First-principles data

free-standing (001) slab of monoclinic (P21/c) ZrO2 with 6 cation layers, with 2 × (O replaced by NH) on each face per 27 Å² cell by LDA on r²SCAN+rVV10 geometries (remark: not checked against measurements; sensitive to the arrangement of H) → magnitude of the vacuum potential step across the slab 0.00 eV
free-standing (001) slab of monoclinic (P21/c) HfO2 with 4 cation layers, with 2 H2O taken up on each face per 26 Å² cell by r²SCAN+rVV10 (remark: not checked against measurements; sensitive to the arrangement of H) → magnitude of the vacuum potential step across the slab 0.01 eV, ΔIP vs. bare film (bulk VBM reference, mean of both surfaces) -1.52 eV
a free-standing (100) film of 8 cation layers cut from tetragonal (P42/nmc) Hf0.5Zr0.5O2, indexed on a 3.6 × 3.6 × 5.2 Å cell, Hf and Zr in alternate planes, with 3 × (O replaced by NH) on each face per 37 Å² cell by r²SCAN on r²SCAN+rVV10 geometries (remark: not checked against measurements; it may have no barrier to the lower form; sensitive to the arrangement of H; only metastable) → magnitude of the vacuum potential step across the slab 0.00 eV
isolated TiO2(100) slab of 8 cation layers cleaved from bulk anatase (I41/amd), 2×1 cell, with 2 H2O taken up on each face per 72 Å² cell by LDA on r²SCAN+rVV10 geometries (remark: not checked against measurements; sensitive to the arrangement of H) → magnitude of the vacuum potential step across the slab 0.01 eV